{"compound": "SrGa2Ge2O8", "space_group": "P21/c", "method": "r2SCAN meta-GGA", "avg. Bader charge (Sr) [e]": 1.72, "avg. Bader charge (Ga) [e]": 1.97, "avg. Bader charge (Ge) [e]": 2.48, "avg. Bader charge (O) [e]": -1.33}
{"compound": "La2Ir3CuGe4", "space_group": "P-4m2", "method": "r2SCAN meta-GGA", "avg. Bader charge (La) [e]": 1.62, "avg. Bader charge (Ir) [e]": -1.23, "avg. Bader charge (Cu) [e]": -0.03, "avg. Bader charge (Ge) [e]": 0.12}